According to DFT (r2SCAN), InGa2SbN4 (space group R3m) has a calculated E_gap of 0.00 eV.